Task: estimate the HSE06 result for Mg2Sc2MoWO8 (C2/m) (remark: not the ground state).
Answer: minimum first-shell distance around Mg 1.961 Å and first-shell Mg bond distance (max.) 1.993 Å

Task: estimate the HSE06 result for monoclinic ZnCd2MgSO3 (Pm, No. 6).
Answer: minimum first-shell distance around Mg 1.989 Å and first-shell Mg bond distance (max.) 2.076 Å